- Cu<sub>2</sub>Al<sub>2</sub>Se<sub>3</sub>S (110) surface (C2), top layer S, then Al, from the bulk band edges: DFT-r2SCAN electron affinity (EA) 3.8 eV
- RuRhZnSn (100) surface (F-43m), top layer half a layer of RuRh, then ZnSn: DFT-r2SCAN specific surface energy 2.2 J/m^2